Crystal; Symmetry; Case; Method; Remark; Result
Mg3SrS4; No. 65; -; BEEF-vdW; -; compression modulus 65 GPa
ordered GaSb0.2As0.8; No. 119; -; PBEsol; -; "C44 49.33 GPa; Hill-averaged Poisson ratio 0.245; empirically estimated Vickers hardness 5.994 GPa; longitudinal sound speed in the polycrystalline material 4.676 km/s; polycrystalline transverse sound velocity 2.717 km/s; Debye temperature Θ_D from the average sound velocity 312.1 K"
ScLiK2I5Br; No. 8; -; r2SCAN; doubtful; hole effective mass (harmonic mean over directions) 1.348 m_0
Fe7Mn; No. 225; fixed MnNi7 cell; r2SCAN; -; "average nearest-neighbour interatomic distance 2.484 angstrom; average Fe-site bond length (12 nearest neighbors) 2.484 angstrom"
Ca3S2Se; No. 164; -2.4% biaxial strain parallel to (10-10); r2SCAN; without LO-TO splitting; ω_max(Γ) 321 cm^-1
Sn2SSeTe2; No. 156; +1% biaxial strain parallel to (0001); rVV10; "doubtful: it relaxed to a cell whose proportions differ from the given one's by over 8%; without LO-TO splitting"; ω_max(Γ) 222 cm^-1
half-Heusler IrTaGe; -; -; r2SCAN; -; "frequency of the lowest Γ-point optical mode (negative values denote imaginary frequencies) 180.5 cm^-1; directionally averaged lattice thermal conductivity κ_L at 300 K 33.98 W m-1 K-1; average lattice thermal conductivity of the isotopically pure crystal at 300 K 35.44 W m-1 K-1"
α-ThSi2-type LaSi2; I41/amd; -; PET-MAD-S 1.6 (machine-learned potential); -; frequency of the lowest Γ-point optical mode (negative values denote imaginary frequencies) 103.2 cm^-1
CaSrAsCl; No. 160; -; PET-OMat-S (machine-learned potential); -; volume per atom 29.7 Å^3/atom
Co3Si2; No. 166; -; PBEsol; without LO-TO splitting; ω_max(Γ) 495 cm^-1
ScIn3Te6; R3; -; TASK; -; hole effective mass (harmonic mean over directions) 0.577 m_0
InZn6Mg; No. 187; fixed MgCu6In cell; PBEsol; -; density of states N(E) averaged over approximately E_F ± 0.2 eV 0.273 states/eV per atom